## HfGeZrTiO8 (Pm)
PBEsol results
remark: doubtful: the cell and its end members may not have kept one structure
alloy formation enthalpy from the P2/m parent compounds Hf$_{2}$ZrTiO$_{8}$ and Ge$_{2}$ZrTiO$_{8}$: 10.44 meV/atom